| compound | space group | theory | result |
|---|---|---|---|
| monoclinic Ta2Mn4O9 | Cc | r2SCAN+U | Mn spin moment magnitude (with SOC) 4.15 Bohr magnetons |
| orthorhombic CaSi | Cmcm | r2SCAN | Ca 3d projected DOS at the Fermi level (states/eV per Ca atom) 0.45; Si 3p projected DOS at the Fermi level (states/eV per Si atom) 0.25 |
| trigonal VSnZnF6 | P-31c | r2SCAN+U shifted to the HSE06 gap | long-wavelength refractive index 1.67; optical permittivity ε_opt 2.80; optical constant n at 589 nm 1.71; birefringence Δn at long wavelengths 0.001; birefringence (λ = 589 nm) 0.001; Abbe number (νd) 23 |
| monoclinic AsPO5 | C2/c | r2SCAN | shear modulus G 80.0 GPa; elastic modulus 200 GPa; Poisson's ratio 0.25; ρ 4.15 g/cm³; bulk modulus 130 GPa; AU 1.3 |